First-principles data

Formula	Symmetry	Case	Theory	B LVM energy (lowest of 3 modes, fixed host) [meV]	Second-lowest of the three local vibrational mode energies of B (host atoms fixed) [meV]	Highest vibrational mode energy ħω of B (host atoms fixed) [meV]
Pd₂Si	P6̄2m, No. 189	Bᵢ defect, another low site, B next to 6 Pd and 2 Si, host Si displaced off the lattice sites, 1.06 Å from the nearest ideal Si site	r2SCAN meta-GGA	33	50	50